Calculated properties

We ran r²SCAN with semicore states on an In atom (bonded to 5 O at 2.08 to 2.41 Å) in low-density a-InGaZnO₄ (ρ = 4.75 g/cm³) (quenched sample no. 8, free of defects) (remark: such values missed their lab check, which had only other elements; a learned potential made the glass) and found that its quadrupole coupling C_Q of ¹¹⁵In is -182 MHz.